[DFT (r2SCAN)] InGaZnO4 (IGZO) (P2/m), P incorporated on the O sublattice, ordered rows of Ga and Zn, defect charge +1, C1 (pseudo-Cs) symmetry (remark: the structure may be metastable in r2SCAN): length of the defect's P-O bond = 1.703 Å, net μ_spin = 0 μ_B